Calculated properties

CaPdAuSn in F-43m by r2SCAN meta-GGA -> nearest-neighbour bond length d(Ca–Au) 2.97 Å, nearest-neighbour bond length d(Ca–Pd) 2.97 Å, nearest-neighbour bond length d(Pd–Sn) 2.97 Å
Sc6NiSe2 in No. 189 by r2SCAN meta-GGA -> nearest-neighbour bond length d(Sc–Ni) 2.59 Å, nearest-neighbour bond length d(Sc–Se) 2.87 Å
NiIr2Ga3 in No. 123 by r2SCAN meta-GGA -> nearest-neighbour bond length d(Ni–Ga) 2.51 Å, nearest-neighbour bond length d(Ir–Ga) 2.61 Å
Sc2Cu6Al5 in Pm-3 by r2SCAN meta-GGA -> nearest-neighbour bond length d(Cu–Al) 2.43 Å, nearest-neighbour bond length d(Sc–Cu) 2.85 Å
NpCo2 in R3m by r2SCAN meta-GGA -> Co–Co nearest-neighbor distance 2.42 Å, nearest-neighbour bond length d(Np–Co) 2.85 Å
Ag3Zn7Ga in No. 156 by r2SCAN meta-GGA -> Zn–Zn nearest-neighbor distance 2.71 Å, nearest-neighbour bond length d(Ag–Zn) 2.73 Å, nearest-neighbour bond length d(Ag–Ga) 2.75 Å
Co2Zn2Ga in No. 127 by r2SCAN meta-GGA -> Co–Co nearest-neighbor distance 2.24 Å, nearest-neighbour bond length d(Co–Ga) 2.30 Å, nearest-neighbour bond length d(Co–Zn) 2.55 Å
HfCuAg in No. 129 by r2SCAN meta-GGA -> nearest-neighbour bond length d(Hf–Cu) 2.65 Å, Ag–Ag nearest-neighbor distance 2.80 Å